Simulation summary

Q: What does r2SCAN give for monoclinic MoBi2O6 in C2/m, No. 12?
A: The average distance between Mo and its 6 nearest neighbours is 1.937 Å.

Q: What does r2SCAN+D3(BJ) give for monoclinic Mo2TiS3Se3 in Cm, No. 8?
A: The average distance between Mo and its 6 nearest neighbours is 2.491 Å.

Q: What does r2SCAN give for MgMoSe4 in P2/c?
A: The average distance between Mo and its 6 nearest neighbours is 2.519 Å.

Task: estimate the r2SCAN+D3(BJ) result for Ti3MoS4Se2Te2 in Cm.
Answer: average distance between Mo and its 6 nearest neighbours 2.572 Å and average distance between Ti and its 6 nearest neighbours 2.543 Å

Task: estimate the r2SCAN+D3(BJ) result for Mo2VSe6 in Cm.
Answer: average distance between Mo and its 6 nearest neighbours 2.523 Å

Q: What does r2SCAN give for monoclinic MoHfO5 in Pm, No. 6?
A: The average distance between Mo and its 6 nearest neighbours is 1.974 Å.

Q: What does r2SCAN give for monoclinic MoCr2WZr2 in C2/m, No. 12?
A: The average distance between Mo and its 6 nearest neighbours is 2.615 Å and the average distance between Cr and its 6 nearest neighbours is 2.595 Å.

Task: estimate the r2SCAN result for MoInO4 in P21/c.
Answer: average distance between Mo and its 6 nearest neighbours 1.968 Å

Task: estimate the r2SCAN+D3(BJ) result for monoclinic Mo2NbSe6 in Cm, No. 8.
Answer: average distance between Mo and its 6 nearest neighbours 2.533 Å

Q: What does r2SCAN give for triclinic In2WMoO8 in P-1, No. 2?
A: The average distance between Mo and its 6 nearest neighbours is 2.024 Å.

Q: What does r2SCAN+rVV10 give for orthorhombic WMo3O8F8 in Imm2, No. 44?
A: The average distance between Mo and its 6 nearest neighbours is 1.927 Å.

Task: estimate the r2SCAN result for monoclinic WMoMg2Se8 in P2, No. 3.
Answer: average distance between Mo and its 6 nearest neighbours 2.522 Å and average distance between W and its 6 nearest neighbours 2.512 Å